Simulation summary

## Y2C3 (I-43d)
revTPSS results
density of states within about 0.4 eV of the Fermi level: 0.342 states/eV per atom

## TaZrTi2O8 (P422)
LDA results
density of states within about 0.4 eV of the Fermi level: 0.476 states/eV per atom
spin polarisation near the Fermi level: 47.06 %
largest spin moment on one atom: 0.386 μB

## NbZr3Se5Te3 (P3m1)
rVV10 results
density of states within about 0.4 eV of the Fermi level: 0.552 states/eV per atom

## AuGe₄ (P3₁21)
PBEsol results
density of states within about 0.4 eV of the Fermi level: 0.439 states/eV per atom

## NiVO₄ (P2/c), at p = 6 GPa
PBEsol results
density of states within about 0.4 eV of the Fermi level: 0.446 states/eV per atom
spin polarisation near the Fermi level: 29.46 %
largest spin moment on one atom: 0.526 μB

## ordered Sn₀.₅Si₀.₅Pb₆ (R3m)
BEEF-vdW results
density of states within about 0.4 eV of the Fermi level: 0.306 states/eV per atom

## Zr₅TaRu₈Ga₂ (P2/m), (100) plane strained biaxially by +2.4%, remaining dimensions unchanged
HISS results
density of states within about 0.4 eV of the Fermi level: 0.254 states/eV per atom

## Ru₂Pd₈Ga (C2/m)
BEEF-vdW results
density of states within about 0.4 eV of the Fermi level: 1.112 states/eV per atom

## In6NSb2PAs2 (Cm), +1.2% biaxial strain in the (001) plane
r2SCAN results
density of states within about 0.4 eV of the Fermi level: 0.114 states/eV per atom
energy relative to the unstrained cell: 2.109 meV/atom
mean in-plane stress, positive in tension: 1.021 GPa

## Mn₃Al₅ (Cmmm), -1.5% equibiaxial strain in (001)
PBEsol results
density of states within about 0.4 eV of the Fermi level: 0.555 states/eV per atom
largest spin moment on one atom: 2.225 μB
energy relative to the unstrained cell: 4.121 meV/atom
mean in-plane stress, positive in tension: -3.218 GPa

## Sn₆P₃Se₄S₂ (C2/m)
r2SCAN+D3(BJ) results
density of states within about 0.4 eV of the Fermi level: 0.210 states/eV per atom

## IrTl₂PO₈ (Cmmm)
PBEsol results
density of states within about 0.4 eV of the Fermi level: 0.270 states/eV per atom
spin polarisation near the Fermi level: 22.99 %
largest spin moment on one atom: 0.633 μB

## TaMo₃S₇Te (P3m1), under +6.75% shear between [11-20] and [1-100]
rev-vdW-DF2 results
density of states within about 0.4 eV of the Fermi level: 0.240 states/eV per atom
energy relative to the unstrained cell: 19.70 meV/atom
shear stress: 4.788 GPa

## Sc₃C₂Ge (P6₃/mmc), (11-20) plane strained biaxially by -2.25%, remaining dimensions unchanged
PBEsol results
density of states within about 0.4 eV of the Fermi level: 0.571 states/eV per atom
energy relative to the unstrained cell: 11.72 meV/atom
mean in-plane stress, positive in tension: -5.968 GPa

## Ti₅Pb₃ (P6₃/mcm), [0001] axis strained uniaxially by +2.4%
rSCAN results
density of states within about 0.4 eV of the Fermi level: 0.995 states/eV per atom

## Zr₂WTi₂C₅ (R-3m), at p = 4 GPa
HSE06 results
density of states within about 0.4 eV of the Fermi level: 0.170 states/eV per atom

## Co₅CuTi₆ (Cmmm), +2% equibiaxial strain in (100)
r2SCAN results
density of states within about 0.4 eV of the Fermi level: 0.700 states/eV per atom
spin polarisation near the Fermi level: 43.29 %
largest spin moment on one atom: 1.484 μB

## Mn2FePd9 (P-3m1)
HSE06 results
density of states within about 0.4 eV of the Fermi level: 0.476 states/eV per atom
spin polarisation near the Fermi level: -49.73 %
largest spin moment on one atom: 4.441 μB

## Cr₂B (Fddd)
SOGGA results
density of states within about 0.4 eV of the Fermi level: 0.818 states/eV per atom

## VWIr₁₀ (Imm2)
SG4 results
density of states within about 0.4 eV of the Fermi level: 0.823 states/eV per atom

## Ni₈AuAgSn₂ (P3m1)
LDA results
density of states within about 0.4 eV of the Fermi level: 1.053 states/eV per atom

## IrGa (Pnma)
r2SCAN+SOC results
density of states within about 0.4 eV of the Fermi level: 0.590 states/eV per atom

## MgRuO₄ (I4₁/a)
r2SCAN results
density of states within about 0.4 eV of the Fermi level: 0.249 states/eV per atom
spin polarisation near the Fermi level: 59.43 %
largest spin moment on one atom: 1.091 μB

## NbSi₅CGe₅ (P3m1)
LDA results
density of states within about 0.4 eV of the Fermi level: 0.395 states/eV per atom